Computed values

Formula  Symmetry  System  Theory  Remark  Result
Al  Fm3̄m  free-standing 2.41 nm diameter [111] nanowire, 199 atoms/cell, 300 K, I ∥ wire axis  PBEsol on rescaled r2SCAN geometries  not checked against measurements; the k-mesh may miscount a channel  ballistic conductance 32.1 G₀; ballistic conductance per unit area 0.536 ×10¹⁵ S/m²; ballistic conductance per unit area normalised by its bulk value 0.363; electrical conductivity normalized to the bulk value for the same constant relaxation time 0.209
low-density a-InGaZnO₄ (ρ = 5.24 g/cm³)  -  O atom (neighbours Ga at 1.86 Å (which has 4 O), In at 2.19 Å (5 O), In at 2.33 Å (5 O), In at 2.36 Å (5 O)), pristine, quenched model 5, 1 eV broadening, energies calibrated against the measured ZnO peak  r2SCAN with a full core hole  not checked against measurements; a learned potential made the glass  peak absorption cross section at the oxygen K edge (1st peak out of 3) 0.91 Mb; peak absorption cross section at the oxygen K edge (2nd peak out of 3) 0.89 Mb; σ_abs at the 3rd of 3 O K-edge peaks 0.88 Mb
beta-Ga₂O₃  -  Ca-H pair (Ca_Ga–Hᵢ), lowest-energy structure taken separately for each charge  HSE06  the supercell may bias an open shell's anisotropy; not checked against measurements  shift of the defect formation energy on -1.5% hydrostatic volume change, q = +1, Fermi level pinned at the valence band maximum 232 meV; shift of the defect formation energy on +1.5% hydrostatic volume change, q = +1, Fermi level pinned at the valence band maximum -240 meV; formation energy at +2% (001) biaxial strain relative to the unstrained crystal, charge state +1, Fermi level at the valence band maximum -419 meV; ΔE^f (q = +1, E_F = E_v, σ ∥ [100], ε = -1%) 80 meV; ΔE^f (q = +1, E_F = E_v, σ ∥ [100], ε = +1%) -76 meV
silanol-terminated SiO₂(101) in the α-cristobalite structure, α_OH = 4.9 OH/nm² (single silanols only)  -  reaction O-Mn(iPr-amd)* + H2O → O-Mn(OH)* + HiPr-amd (co-reactant's ligand exchange; following O-H* + Mn(iPr-amd)2 → O-Mn(iPr-amd)* + HiPr-amd; the grafted Mn is bonded to one O and one OH of the surface; iPr-amd = N,N'-diisopropylacetamidinato), surface cell area 1.63 nm²  HSE06-D3(BJ)//r2SCAN+rVV10  r2SCAN+rVV10 missed its lab check on barriers; a higher saddle may lie on the way; a lower path may exist; the saddle may be that of another motion  activation energy from the adsorbed state 0.63 eV; ΔE‡ measured from the infinitely separated reactants -0.15 eV; reverse activation barrier measured from the adsorbed final state 0.88 eV; energetic span δE, max(E_j − E_i) with state j after state i, desorption included 1.73 eV
gallium zinc oxide (amorphous, 1 Ga per 1 Zn)  -  Ga atom (bonded to 4 O; 3.37 Å from the defect) at interstitial H (charge -1; as a hydroxyl; nearest metals Ga at 2.3 Å, Zn at 2.4 Å, Zn at 2.6 Å, Zn at 2.7 Å and Zn at 2.9 Å)  LAK on r2SCAN geometries  such values missed their lab check; a learned potential made the glass; metals trap two of the electrons; the sign means little, as η is near 1  ⁷¹Ga quadrupolar coupling constant C_Q 8.4 MHz
gaseous SeMe(NHMe)  -  name: methyl(methylamido)selenium  binary-encounter-Bethe (BEB) theory on G0W0 levels//ωB97X-D3(BJ)  not checked against measurements  ionization rate constant K_iz for Maxwellian electrons at T_e = 2 eV 6.4e-16 m³/s; ionization rate constant K_iz for Maxwellian electrons at T_e = 3 eV 4.1e-15 m³/s; ionization rate constant K_iz for Maxwellian electrons at T_e = 5 eV 2.3e-14 m³/s; ionization rate constant K_iz for Maxwellian electrons at T_e = 10 eV 1e-13 m³/s
Ru(0001) with 1 ML of H in fcc sites  -  intact adsorbed Al(NMe2)3, coverage 0.99 × 10¹⁴ cm⁻²  r2SCAN on r2SCAN+rVV10 geometries  a bond of the surface opens  electron work function (EWF) with adsorbate 4.13 eV
clean InAs(110)  -  Hf atom (in C6H18HfN3; bonded to 3 N, and to As of the surface) of the adsorbed product of the step Hf(NMe2)4 → Hf(NMe2)3* + NMe2*, coverage 0.64 × 10¹⁴ cm⁻²  HSE06 ΔSCF on r2SCAN+rVV10 geometries  its lab check passed, but had no case like this; its calibration, in a metal, may not carry over; the product may have lower forms; less sure for a transition metal in a compound  Hf 4f7/2 core ionization energy (relative to the vacuum level of the surface with no adsorbate, calibrated using one experimental peak) 20.10 eV
bcc Mo Σ5 (001) twist grain boundary containing Ga  -  A = 0.99 nm² per solute  r2SCAN  only its sign was checked against measurements  Δ(2γ_int) per solute atom in the Rice-Wang model, solute at its most stable site on either fracture surface (negative = embrittling) -1.04 eV; segregation-induced change in ideal work of fracture per unit area, solute at its most stable site on either fracture surface -0.17 J m-2
CH₃_ads → CH₂_ads + H_ads on aluminum-terminated Ni₂Al₃(101̄1)  -  -  harmonic transition-state theory on optB88-vdW//rev-vdW-DF2  the same calculation in rev-vdW-DF2 missed its lab check on barriers  log10(k_1/s⁻¹), forward step, T = 200 °C -2.2; log10(k_1/s⁻¹), forward step, T = 300 °C 0.3; log10(k_1/s⁻¹), forward step, T = 400 °C 2.1; log10 of the backward rate constant in site⁻¹ s⁻¹ at 300 °C and unit coverages -0.4
N_O defect near the Al₂O₃-on-GaN(0001) interface  -  1.8 Å into the amorphous Al2O3 from interface 2, the N face, (000-1), of GaN against Al2O3, at a site bonded to 3 Al, Fermi level at the VBM of GaN, against N2 molecules and O2 molecules  r2SCAN  one site in one model; the defect moves or rebonds away from this site; not checked against measurements  formation energy (q = -1) 5.72 eV
wurtzite AlN  P6₃mc  O-Si pair (O_N–Si_Al), charge -1, spin 1/2, about Cs symmetry, nucleus: O with 3 Al at 1.75 to 1.82 Å, part of the defect, 2.73 Å from the atom with the most spin  r2SCAN on HSE06 geometries  in a test radical the isotropic part was over 25% off the all-electron value  a_iso(¹⁷O) 6.89 MHz; anisotropic part b of the ¹⁷O hyperfine interaction (A∥ = a_iso + 2b) -3.83 MHz